Calculated properties

gaseous RuF3(OH) (name: trifluoro(hydroxo)ruthenium) was studied in ωB97M-V//ωB97X-D3(BJ) (remark: not checked against measurements; a ground state's spin is unsure; spin-contaminated), where its vertical ionization potential equals 11.86 eV. Within CCSD(T)//ωB97X-D3(BJ), gaseous Sn(OMe)2 (name: dimethoxotin) (remark: not checked against measurements) is found to have a vertical ionization potential of 9.50 eV, an adiabatic ionization energy (AIE) including structural rearrangement of the cation of 8.45 eV, a VEA of 0.36 eV, an adiabatic electron affinity of 0.67 eV and a vertical detachment energy of the anion of 1.05 eV. Within PBE0-D3(BJ)//ωB97X-D3(BJ), gaseous Bi(SH)3 (name: tris(sulfanyl)bismuth) (remark: not checked against measurements) is found to have a vertical ionization potential of 8.86 eV, an adiabatic ionization potential of 8.38 eV, a VEA of 0.82 eV, an adiabatic electron affinity of 1.50 eV and a vertical detachment energy of the anion of 2.82 eV. Within PBE0-D3(BJ)//ωB97X-D3(BJ), gaseous HCOOMe (name: methyl formate) is found to have a vertical ionization potential of 10.92 eV and an adiabatic ionization potential of 10.56 eV. gaseous Mo(CO)5(OH2) (name: aquapentacarbonylmolybdenum) was studied in B2GP-PLYP-D3(BJ)//ωB97X-D3(BJ) (remark: not checked against measurements), where its vertical ionization potential equals 8.01 eV, its adiabatic ionization potential equals 7.70 eV, its VEA equals 0.87 eV, its AEA (anion consists of loosely bound fragments) equals 1.40 eV and its negative-ion vertical detachment energy (ion made up of loosely held fragments) equals 2.45 eV. gaseous Si(nBu)Cl2 (name: butyldichlorosilicon) was studied in r2SCAN-D4//ωB97X-D3(BJ) (remark: not checked against measurements), where its vertical ionization potential equals 8.09 eV, its adiabatic ionization potential equals 6.80 eV, its VEA equals 1.08 eV and its vertical detachment energy of the anion equals 2.71 eV. Within B2GP-PLYP-D3(BJ)//ωB97X-D3(BJ), gaseous Mo(NtBu)Cl2 (name: (tert-butylimido)dichloromolybdenum) (remark: not checked against measurements; spin-contaminated) is found to have a vertical ionization potential of 8.10 eV. gaseous TiCl3 (name: titanium trichloride) was studied in PBE0-D3(BJ)//ωB97X-D3(BJ), where its vertical ionization potential equals 9.24 eV. gaseous SnCl3(OSiMe3) (name: trichloro(trimethylsiloxo)tin) was studied in r2SCAN-D4//ωB97X-D3(BJ) (remark: not checked against measurements), where its vertical ionization potential equals 9.79 eV, its adiabatic ionization potential equals 9.06 eV, its VEA equals 0.98 eV, its adiabatic electron affinity equals 2.42 eV and its vertical detachment energy of the anion equals 3.59 eV. gaseous AsO2Cl (name: chlorodioxoarsenic) was studied in B2GP-PLYP-D3(BJ)//ωB97X-D3(BJ) (remark: not checked against measurements), where its vertical ionization potential equals 12.21 eV, its adiabatic ionization potential equals 11.63 eV, its VEA equals 1.34 eV, its adiabatic electron affinity equals 2.95 eV and its vertical detachment energy of the anion equals 3.91 eV. gaseous Sr(OH) (name: hydroxostrontium) was studied in B2GP-PLYP-D3(BJ)//ωB97X-D3(BJ) (remark: not checked against measurements), where its vertical ionization potential equals 5.18 eV, its adiabatic ionization potential equals 5.12 eV, its VEA equals 0.71 eV, its adiabatic electron affinity equals 0.74 eV and its vertical detachment energy of the anion equals 0.76 eV. Within r2SCAN-D4//ωB97X-D3(BJ), gaseous MgCl(SMe) (name: chloro(methanethiolato)magnesium) (remark: not checked against measurements) is found to have a vertical ionization potential of 8.91 eV, an adiabatic ionization potential of 8.68 eV, a VEA of 0.34 eV, an adiabatic electron affinity of 1.09 eV and a vertical detachment energy of the anion of 1.73 eV. gaseous TiCl2Br (name: bromodichlorotitanium) was studied in B2GP-PLYP-D3(BJ)//ωB97X-D3(BJ), where its vertical ionization potential equals 8.78 eV. Within CCSD(T)//ωB97X-D3(BJ), gaseous TiMeF3 (name: trifluoro(methyl)titanium) (remark: not checked against measurements) is found to have a vertical ionization potential of 11.25 eV, an adiabatic ionization potential of 10.33 eV, a VEA of 0.48 eV, an adiabatic electron affinity of 1.28 eV and a vertical detachment energy of the anion of 2.00 eV. gaseous CBr3 (name: tribromomethyl radical) was studied in B2GP-PLYP-D3(BJ)//ωB97X-D3(BJ) (remark: not checked against measurements), where its vertical ionization potential equals 8.04 eV, its VEA equals 0.98 eV, its adiabatic electron affinity equals 2.26 eV and its vertical detachment energy of the anion equals 3.21 eV. Within ωB97M-V//ωB97X-D3(BJ), gaseous Mo(OH)4 (name: tetrahydroxomolybdenum) (remark: not checked against measurements) is found to have a vertical ionization potential of 8.06 eV and an adiabatic ionization potential of 7.13 eV. gaseous As(NH2)3 (name: triaminoarsine) was studied in r2SCAN-D4//ωB97X-D3(BJ) (remark: not checked against measurements), where its vertical ionization potential equals 8.55 eV and its adiabatic ionization potential equals 7.83 eV. gaseous Sn(vinyl)3 (name: trivinyltin) was studied in r2SCAN-D4//ωB97X-D3(BJ) (remark: not checked against measurements), where its vertical ionization potential equals 7.12 eV, its adiabatic ionization potential equals 6.27 eV, its VEA equals 1.27 eV, its adiabatic electron affinity equals 1.90 eV and its vertical detachment energy of the anion equals 2.40 eV. gaseous MoF (name: molybdenum monofluoride) was studied in r2SCAN-D4//ωB97X-D3(BJ) (remark: not checked against measurements), where its vertical ionization potential equals 8.31 eV, its adiabatic ionization potential equals 8.26 eV and its VEA equals 0.61 eV. Within PBE0-D3(BJ)//ωB97X-D3(BJ), gaseous IrI4 (name: iridium tetraiodide) (remark: not checked against measurements) is found to have a vertical ionization potential of 8.11 eV and an adiabatic ionization potential of 7.99 eV. Within r2SCAN-D4//ωB97X-D3(BJ), gaseous MoOCl(OH) (name: chloro(hydroxo)oxomolybdenum) (remark: not checked against measurements) is found to have a vertical ionization potential of 8.70 eV, an adiabatic ionization potential of 8.41 eV, a VEA of 1.25 eV, an adiabatic electron affinity of 1.49 eV and a vertical detachment energy of the anion of 1.61 eV. Within CCSD(T)//ωB97X-D3(BJ), gaseous Fe(OH)2 (name: dihydroxoiron) (remark: not checked against measurements) is found to have a vertical ionization potential of 9.31 eV and an adiabatic ionization potential of 8.97 eV. gaseous SiF2(OtBu) (name: (tert-butoxo)difluorosilicon) was studied in PBE0-D3(BJ)//ωB97X-D3(BJ) (remark: not checked against measurements), where its vertical ionization potential equals 9.00 eV, its adiabatic ionization potential equals 7.53 eV, its VEA equals 0.93 eV, its adiabatic electron affinity equals 1.83 eV and its vertical detachment energy of the anion equals 2.76 eV. gaseous ZrCpMe2 (name: (cyclopentadienyl)dimethylzirconium) was studied in r2SCAN-D4//ωB97X-D3(BJ) (remark: not checked against measurements), where its vertical ionization potential equals 6.17 eV, its adiabatic ionization potential equals 5.87 eV and its VEA equals 0.15 eV. Within B2GP-PLYP-D3(BJ)//ωB97X-D3(BJ), gaseous ReCl (name: rhenium monochloride) (remark: not checked against measurements; includes a large, rough spin-orbit shift; a ground state's spin is unsure) is found to have a vertical ionization potential of 7.97 eV, an adiabatic ionization potential of 7.96 eV, a VEA of 1.29 eV and an adiabatic electron affinity of 1.55 eV. Within PBE0-D3(BJ)//ωB97X-D3(BJ), gaseous SiH2(iBu) (name: dihydrido(isobutyl)silicon) (remark: not checked against measurements) is found to have a vertical ionization potential of 7.94 eV, an adiabatic ionization potential of 6.77 eV, a VEA of 0.54 eV and a vertical detachment energy of the anion of 1.62 eV. Within r2SCAN-D4//ωB97X-D3(BJ), gaseous CoCp(C2H4) (name: (cyclopentadienyl)(ethylene)cobalt) (remark: not checked against measurements) is found to have a vertical ionization potential of 7.35 eV, an adiabatic ionization potential of 6.91 eV, a VEA of 0.27 eV, an adiabatic electron affinity of 0.73 eV and a vertical detachment energy of the anion of 0.75 eV. gaseous GeH2F (name: fluorogermyl radical) was studied in B2GP-PLYP-D3(BJ)//ωB97X-D3(BJ) (remark: not checked against measurements), where its vertical ionization potential equals 9.29 eV, its adiabatic ionization potential equals 8.21 eV, its VEA equals 1.28 eV, its adiabatic electron affinity equals 1.96 eV and its vertical detachment energy of the anion equals 2.51 eV. gaseous (CF3)2CHOH (name: hexafluoroisopropanol) was studied in PBE0-D3(BJ)//ωB97X-D3(BJ), where its vertical ionization potential equals 11.91 eV and its adiabatic ionization potential equals 11.13 eV. Within r2SCAN-D4//ωB97X-D3(BJ), gaseous InCl3(OH2) (name: aquatrichloroindium) (remark: not checked against measurements) is found to have a vertical ionization potential of 10.54 eV, an adiabatic ionization potential of 10.09 eV, a VEA of 0.67 eV, an AEA (anion consists of loosely bound fragments) of 2.11 eV and a negative-ion vertical detachment energy (ion made up of loosely held fragments) of 3.86 eV. Within PBE0-D3(BJ)//ωB97X-D3(BJ), gaseous Co2(CO)8 (name: dicobalt octacarbonyl) (remark: the double hybrid and the other functionals disagree) is found to have a vertical ionization potential of 7.81 eV. Within PBE0-D3(BJ)//ωB97X-D3(BJ), gaseous CH2CHO (name: vinoxy radical) (remark: not checked against measurements) is found to have a vertical ionization potential of 10.11 eV, an adiabatic ionization energy (AIE) including structural rearrangement of the cation of 9.19 eV, a VEA of 1.55 eV and a vertical detachment energy of the anion of 1.83 eV.